{"formula": "CuAl2AsSe2", "sg": "I-4m2", "xc": "DFT-HSE06", "net spin moment [μB/atom]": 0.0}